Simulation summary

[rev-vdW-DF2] CH₃C(N)NC(CH)O adsorbate on Cu(111): shortest bond from adsorbate C to surface Cu = 1.98 Å, shortest bond from adsorbate N to surface Cu = 1.93 Å, longest C-C bond length within the adsorbate = 1.50 Å, C-O bond length within the adsorbate = 1.23 Å, longest C-N bond length within the adsorbate = 1.44 Å
[r2SCAN+rVV10] hexafluoroacetylacetone (enol) adsorbed on bare Cu2O(111), coverage 0.81 per nm², intact (remark: at best metastable, as a reacted form is lower in r2SCAN+rVV10): shortest bond from adsorbate C to surface Cu = 1.99 Å, shortest bond from adsorbate C to surface O = 1.49 Å